Computed values

- amorphous InGaZnO4 quenched at 3 K/ps, O atom (bonded to 1 In, 1 Ga and 1 Zn at 1.80 to 2.06 Å), pristine structure from quench run 5: HSE06 on r2SCAN geometries (remark: such values missed their lab check; a learned potential made the glass) electric quadrupole coupling constant C_Q of the O-17 nucleus 4.79 MHz
- amorphous In-Ga-Zn-O (In:Ga:Zn = 1:3:2), O atom (bonded to 2 Ga and 1 Zn at 1.85 to 2.00 Å), pristine structure from quench run 7: LAK on r2SCAN geometries (remark: such values missed their lab check; a learned potential made the glass) electric quadrupole coupling constant C_Q of the O-17 nucleus 5.71 MHz
- amorphous In-Ga-Zn oxide (In:Ga:Zn = 2:1:1), O atom (bonded to 1 In, 1 Ga and 1 Zn at 1.90 to 2.05 Å), defect-free, quenched sample 3: r2SCAN (remark: such values missed their lab check; a learned potential made the glass) electric quadrupole coupling constant C_Q of the O-17 nucleus 5.76 MHz, EFG asymmetry parameter η 0.19
- a-InGaO (In:Ga = 3:1), O atom (bonded to 3 In and 1 Ga at 1.97 to 2.22 Å), pristine structure from quench run 3: HSE06 on r2SCAN geometries (remark: such values missed their lab check; a learned potential made the glass) electric quadrupole coupling constant C_Q of the O-17 nucleus -2.96 MHz
- amorphous In-Ga-Zn-O (In:Ga:Zn = 10:1:1), O atom (bonded to 3 In; 3.57 Å from the defect) at interstitial H (charge -1; as a hydroxyl; nearest metals In at 2.4 Å, In at 2.5 Å, In at 2.6 Å, In at 2.9 Å and In at 3.1 Å): LAK on r2SCAN geometries (remark: such values missed their lab check; a learned potential made the glass; it may ionize in a larger cell; metals trap two of the electrons, and in HSE06 such forms are almost never as stable as charge +1) electric quadrupole coupling constant C_Q of the O-17 nucleus 4.61 MHz